Calculations on near-interfacial V_O defect with one S atom added, a-HfO2 on a-In3GaZn2O8 (0.1 Å deep in a-HfO2, measured from interface 1) with HSE06 (remark: one site in one model; shallow levels aren't counted; includes a wider rearrangement of the stack) yield a stable charge with the Fermi level at the VBM of amorphous In3GaZn2O8 of 4 e and a stable charge with the Fermi level at the CBM of amorphous In3GaZn2O8 of 0.00 e. With HSE06, we obtain for near-interfacial V_O defect with one H atom added, a-Al2O3 on a-In3GaZn2O8 (0.4 Å deep in a-Al2O3, measured from interface 2) (remark: one site in one model; shallow levels aren't counted; the passivant doesn't stay bonded at the defect; a nearby site is lower; a lower state of another sort isn't counted; includes a wider rearrangement of the stack; its depth differs with its charge) a stable charge with the Fermi level at the VBM of amorphous In3GaZn2O8 of 3 e and a stable charge with the Fermi level at the CBM of amorphous In3GaZn2O8 of 1 e.